Within hybrid DFT (HSE06), the (10-10) surface of La2PdAl6 (P-3m1) (10.5 Å film) is found to have a density of states within about 0.2 eV of the Fermi level of 0.348 states/eV per atom.